Simulation summary

According to r2SCAN+rVV10, the band of the bend of OH bonded to Mo (the higher in wavenumber of 2 such; one mode per cell) at the reacting site after the step O-MoCl3(OH)* + H2O → O-MoCl2(OH)2* + HCl (earlier: MoCl5 binds at O-H and loses Cl as HCl, then H2O replaces the grafted group's Cl with OH, releasing HCl) on Q³ α-cristobalite SiO$_{2}$(101) surface (4.9 SiOH nm⁻²) (1.6 nm² cell) (remark: such values missed their lab check in r2SCAN+rVV10; the product may have lower forms) has a wave number (harmonic) of 1131 cm⁻¹ and an ω$_{harm}$ (D in place of H) of 827 cm⁻¹.